HfN$_{4}$TaTi$_{2}$ (space group P4/mmm)
functional: DFT-r2SCAN
incompressibility: 304 GPa

LiO$_{6}$TiWZn (space group R3)
functional: r²SCAN+rVV10
incompressibility: 191 GPa

Ba$_{2}$Be$_{2}$O$_{6}$Ti (space group R-3m)
functional: DFT-r2SCAN
incompressibility: 123 GPa

AlSb (space group F-43m)
functional: r²SCAN+rVV10
incompressibility: 57 GPa
lab value: bulk modulus 56 GPa

spinel Cr$_{2}$CuTe$_{4}$
functional: DFT-r2SCAN
incompressibility: 61 GPa

F$_{3}$RbSc (space group R-3m)
functional: DFT-r2SCAN
incompressibility: 65 GPa

K2MoO4 (space group C2/m)
functional: r²SCAN+rVV10
incompressibility: 35 GPa

Ge$_{2}$PbSnTe$_{4}$ (space group R3m)
functional: r²SCAN+rVV10
incompressibility: 36 GPa

AlGaTb (space group P-6m2)
functional: DFT-r2SCAN
incompressibility: 78 GPa

molybdenum trioxide (MoO$_{3}$) (space group C2)
functional: r²SCAN+U
incompressibility: 31 GPa

PoSn (space group Fm-3m)
functional: r²SCAN+rVV10
incompressibility: 46 GPa

OTi$_{5}$ (space group Immm)
functional: DFT-r2SCAN
incompressibility: 145 GPa

SScTe (space group P-1)
functional: DFT-r2SCAN
incompressibility: 19 GPa

Cs4Al2O5 (space group Pnma)
functional: DFT-r2SCAN
incompressibility: 39 GPa

CaCr$_{3}$O$_{4}$ (space group Pm-3n)
functional: r²SCAN+U
incompressibility: 160 GPa

LuYInSbO7 (space group Imma)
functional: DFT-r2SCAN
incompressibility: 181 GPa